DFT results

[r2SCAN+rVV10] short-circuited Pt/PbTiO3/Pt heterostructure (tetragonal P4mm film, all layers (001)-oriented), 17 cation planes thick, ending in PbO, at -2% biaxial strain, fcc Pt strained to fit the film, abrupt single-domain model, planes counted from the interface that the polarization points away from (remark: not checked against measurements): layer-resolved out-of-plane cation–anion polar shift (cation layer 7) = 0.60 Å, layer-resolved out-of-plane cation–anion polar shift (cation layer 8) = 0.43 Å, layer-resolved out-of-plane cation–anion polar shift (cation layer 9) = 0.59 Å, layer-resolved out-of-plane cation–anion polar shift (cation layer 10) = 0.43 Å, layer-resolved out-of-plane cation–anion polar shift (cation layer 11) = 0.59 Å, layer-resolved out-of-plane cation–anion polar shift (cation layer 12) = 0.43 Å
[r2SCAN+rVV10] short-circuited W(110)/Hf0.5Zr0.5O2(001)/W(110) capacitor with a polar Pca2_1 film, 8 cation planes thick, ordered alloy, bcc W strained to fit the film, abrupt single-domain model, polarization counted from cubic fluorite, with W in place of all the outermost cations and 1 O added for each outermost cation at its top interface, polarized away from the top interface, planes counted from the interface that the polarization points away from (remark: not checked against measurements; the film became distorted at an interface): layer-resolved out-of-plane cation–anion polar shift (cation layer 7) = 0.29 Å
[r2SCAN+rVV10] shorted MIM capacitor with a wurtzite AlN(0001) layer and LaNiO3(001) electrodes (LaO termination), 8 cation planes thick, cubic perovskite LaNiO3 strained to fit the film, abrupt single-domain model, planes counted from the interface that the polarization points away from (remark: not checked against measurements; an electrode reconstructed): layer-resolved out-of-plane cation–anion polar shift (cation layer 7) = 0.51 Å, layer-resolved out-of-plane cation–anion polar shift (cation layer 8) = 0.45 Å
[r2SCAN+rVV10] shorted thin-film capacitor of wurtzite-structured AlN(0001) with Nb-terminated NbN(111) as top and bottom electrodes, 8 cation layers, rock-salt NbN strained to match the film, abrupt interfaces, single domain, layers numbered along the polarization direction (remark: not checked against measurements; an electrode reconstructed): layer-resolved out-of-plane cation–anion polar shift (cation layer 7) = 0.58 Å, layer-resolved out-of-plane cation–anion polar shift (cation layer 8) = 0.61 Å
[r2SCAN+rVV10] (0001)-oriented wurtzite Al0.67Sc0.33N between shorted (111)-oriented platinum electrodes, 8 cation planes thick, ordered alloy with zigzag chains of the rarer cation, fcc Pt strained to fit the film, abrupt single-domain model, with Mg in place of all the outermost cations at its top interface, polarized toward the top interface, polarity named as it started, planes counted from the interface that the polarization points away from (remark: not checked against measurements; the film didn't stay uniform, so its phase and any polarization are only the starting ones): layer-resolved out-of-plane cation–anion polar shift (cation layer 7) = 0.45 Å, layer-resolved out-of-plane cation–anion polar shift (cation layer 8) = 0.15 Å
[r2SCAN+rVV10] shorted MIM capacitor with a wurtzite AlN(0001) layer and SrRuO3(001) electrodes (RuO2 termination), 8 cation planes thick, cubic perovskite SrRuO3 strained to fit the film, single domain, planes counted from the interface that the polarization points away from (remark: not checked against measurements; an electrode reconstructed; an interface reacted): layer-resolved out-of-plane cation–anion polar shift (cation layer 7) = 0.57 Å, layer-resolved out-of-plane cation–anion polar shift (cation layer 8) = 0.58 Å
[r2SCAN+rVV10] shorted MIM capacitor with a wurtzite Al0.67Sc0.33N(0001) layer and SrMoO3(001) electrodes (SrO termination), 8 cation planes thick, ordered alloy with zigzag chains of the rarer cation, cubic perovskite SrMoO3 strained to fit the film, abrupt single-domain model, planes counted from the interface that the polarization points away from (remark: not checked against measurements; an electrode reconstructed): layer-resolved out-of-plane cation–anion polar shift (cation layer 7) = 0.35 Å, layer-resolved out-of-plane cation–anion polar shift (cation layer 8) = 0.27 Å
[r2SCAN+rVV10] shorted MIM capacitor with a wurtzite AlN(0001) layer and SrMoO3(001) electrodes (MoO2 termination), 8 cation planes thick, cubic perovskite SrMoO3 strained to fit the film, single domain, planes counted from the interface that the polarization points away from (remark: not checked against measurements; an electrode reconstructed; an interface reacted): layer-resolved out-of-plane cation–anion polar shift (cation layer 7) = 0.57 Å, layer-resolved out-of-plane cation–anion polar shift (cation layer 8) = 0.56 Å
[r2SCAN+rVV10] a shorted capacitor of wurtzite AlN (0001) between B-ended ZrB2(0001) electrodes, 8 cation planes thick, AlB2-type ZrB2 strained to fit the film, abrupt single-domain model, planes counted from the interface that the polarization points away from (remark: not checked against measurements): layer-resolved out-of-plane cation–anion polar shift (cation layer 7) = 0.61 Å, layer-resolved out-of-plane cation–anion polar shift (cation layer 8) = 0.62 Å
[r2SCAN+rVV10] short-circuited capacitor of tetragonal P4mm BaTiO3(001) with TiN(001) electrodes, 16 cation planes thick, ending in TiO2 below and BaO above, rock-salt TiN strained to fit the film, abrupt single-domain model, polarized toward the top interface, planes counted from the interface that the polarization points away from (remark: not checked against measurements; the electrode is strained by up to 6.1%): layer-resolved out-of-plane cation–anion polar shift (cation layer 7) = 0.12 Å, layer-resolved out-of-plane cation–anion polar shift (cation layer 8) = 0.10 Å, layer-resolved out-of-plane cation–anion polar shift (cation layer 9) = 0.12 Å, layer-resolved out-of-plane cation–anion polar shift (cation layer 10) = 0.10 Å, layer-resolved out-of-plane cation–anion polar shift (cation layer 11) = 0.11 Å, layer-resolved out-of-plane cation–anion polar shift (cation layer 12) = 0.09 Å
[r2SCAN+rVV10] a shorted capacitor of tetragonal (P4mm) PbTiO3 (001) between SrO-ended SrRuO3(001) electrodes, 13 cation planes thick, ending in TiO2, cubic perovskite SrRuO3 strained to fit the film, abrupt single-domain model, polarity named as it started, planes counted from the interface that the polarization points away from (remark: not checked against measurements; the film lost most of its polarization as it relaxed): layer-resolved out-of-plane cation–anion polar shift (cation layer 7) = 0.07 Å, layer-resolved out-of-plane cation–anion polar shift (cation layer 8) = 0.07 Å, layer-resolved out-of-plane cation–anion polar shift (cation layer 9) = 0.07 Å, layer-resolved out-of-plane cation–anion polar shift (cation layer 10) = 0.07 Å, layer-resolved out-of-plane cation–anion polar shift (cation layer 11) = 0.07 Å, layer-resolved out-of-plane cation–anion polar shift (cation layer 12) = 0.07 Å
[r2SCAN+rVV10] (0001)-oriented wurtzite Al0.67Sc0.33N between shorted (111)-oriented aluminum electrodes, 8 cation planes thick, ordered alloy with zigzag chains of the rarer cation, fcc Al strained to fit the film, abrupt single-domain model, with 1/3 O added for each outermost cation at its top interface, polarized away from the top interface, planes counted from the interface that the polarization points away from (remark: not checked against measurements; an electrode reconstructed): layer-resolved out-of-plane cation–anion polar shift (cation layer 7) = 0.46 Å, layer-resolved out-of-plane cation–anion polar shift (cation layer 8) = 0.51 Å
[r2SCAN+rVV10] (0001)-oriented wurtzite ZnO between shorted (111)-oriented rhodium electrodes, single-domain slab with 8 cation planes, fcc rhodium strained to fit it, atomically abrupt interfaces, plane 1 at the tail end of the polarization vector (remark: not checked against measurements): layer-resolved out-of-plane cation–anion polar shift (cation layer 7) = 0.64 Å, layer-resolved out-of-plane cation–anion polar shift (cation layer 8) = 0.71 Å